First-principles data

[r2SCAN] CaZnO2 in Pnma, (001)-oriented surface, t_film = 10.7 Å: ionization potential = 6.1 eV
[HISS] Cu2GeS3 in Cmc21, (100)-oriented surface, t_film = 11.0 Å: ionization potential = 6.1 eV
[r2SCAN] CsSnS3, (110) film, about 7 Å thick, with Se for the outermost S: ionization potential = 5.3 eV
[PBEsol] AgCl in R3m, (11-20)-oriented surface, t_film = 6.3 Å: ionization potential = 6.4 eV [experimental value: AgCl (Fm-3m): ionisation energy = 6 eV (photoemission threshold)]
[PBEsol] La2AsSb in P63/mmc, (11-20) surface, 6.6 Å film: ionization potential = 3.5 eV
[r²SCAN+rVV10] Mg2Cd3S4Te in R3m, (11-20)-oriented surface, t_film = 4.2 Å: ionization potential = 6.2 eV
[r2SCAN] ordered AlP0.6As0.4 in Cm, (010)-oriented surface, t_film = 3.9 Å: ionization potential = 6.1 eV
[HISS] GaAlAsSb in Pmm2, (100)-oriented surface, t_film = 10.5 Å: ionization potential = 5.3 eV
[r²SCAN+rVV10] LaAuO3 in P21/m, (100) surface, 7.6 Å film: ionization potential = 4.4 eV
[HSE06] PbS in P21/m, (010) surface, 6.0 Å film: ionization potential = 5.6 eV [experimental value: PbS (Fm-3m): ionisation energy = 5 eV (photoemission threshold)]
[r2SCAN] Cd2HgTe3 in Imm2, (100)-oriented surface, t_film = 9.2 Å: ionization potential = 5.4 eV
[HSEsol] BaCuBiSe3 in P21/m, (010)-oriented surface, t_film = 4.2 Å: ionization potential = 4.9 eV
[r²SCAN+SOC] InGa3N2Sb2 in Cm, (010) surface, 3.8 Å film: ionization potential = 5.3 eV
[HSE06] Cs2TlVSe4 in I-42m, (001) surface, 11.5 Å film: ionization potential = 5.2 eV
[r2SCAN] MgBeSe2 in P3m1, (11-20) surface, 11.6 Å film: ionization potential = 6.1 eV
[r2SCAN] ordered Si0.5Ge0.25Sn0.25 in Fmm2, (010)-oriented surface, hydrogen-terminated film, 14.5 Å thick: ionization potential = 4.4 eV
[PBEsol] InB3N4 in P3m1, (11-20)-oriented surface, t_film = 6.9 Å: ionization potential = 5.0 eV
[HSE06] LaAuO in P4/nmm, (101) surface, 7.0 Å film: ionization potential = 3.9 eV
[r2SCAN] Tl2HgBr4 in C2/m, (110) surface, 8.4 Å film: ionization potential = 6.4 eV
[PBEsol] Na2CdSiSe4 in I-42m, (100) surface, 11.2 Å film: ionization potential = 5.9 eV
[r²SCAN+D3(BJ)-ATM] USeO5 in P21/m, atomically thin sheet, 2 monolayers: ionization potential = 7.4 eV
[optB86b-vdW] Hf2ZrS3Se3 in P31m, sheet, 1 layer: ionization potential = 6.0 eV
[r2SCAN] Pb4SnSTe4 in Cm, (010)-oriented surface, t_film = 4.6 Å: ionization potential = 4.9 eV
[HSE06] InBiTe2 in R-3m, (11-20) surface, 4.5 Å film: ionization potential = 4.7 eV